First-principles data

We ran DFT-LDA on Li2AgIn2 in #160 (remark: doubtful: it includes the strain energy of another functional's geometry) and found that its formation energy is -0.29 eV/atom.

When a N_O center in wurtzite zinc oxide (doped with 5.56% nitrogen) is calculated with PBE+D3 (remark: doubtful), the net spin moment of the cell is 0.918 μB.

When a neutral Sb_Bi center (next to 2 Se and 4 Te) in BiSbSeTe2 in #1 (30-atom host supercell, chemical potentials taken from the elemental phases) is calculated with PET-OMat-S (machine-learned potential), the formation energy is 0.26 eV.

We ran GGA-PBEsol on a slab model of the (001) surface of Y2Al3As2 (roughly 14 angstroms thick, using the ordered phase's crystallographic axes, outermost arsenic atoms replaced by antimony) and found that its density of states within about 0.2 eV of the Fermi level is 0.322 states/eV per atom.

We ran GGA-PBEsol on Co3Ge2(11-20) surface in #187 (film thickness 7.7 Å) and found that its surface energy is 1.74 J/m2.

We ran r2SCAN+D3(BJ) on a 2D form of ScAgP2S6 in #163 (1 ML) and found that its mean distance to the nearest neighbour is 2.156 Å, its height between the outermost atoms is 3.339 Å and its lattice constant a is 6.154 Å.

When ZrNbN2 in #187 is calculated with r2SCAN meta-GGA, the formation energy is -1.57 eV/atom.

We ran DFT-LDA on the (11-20) surface of InAlSb2 in R3m (4.5 Å film) and found that its calculated smallest direct gap is 1.328 eV.